We ran r2SCAN+rVV10 on a film of orthorhombic LaCrO3(110) on hexagonal AlN(11-20) and found that its W_sep is 2.25 J/m², its shortest distance across the interface is 1.77 Å and its dipole potential step across the interface is -1.25 eV.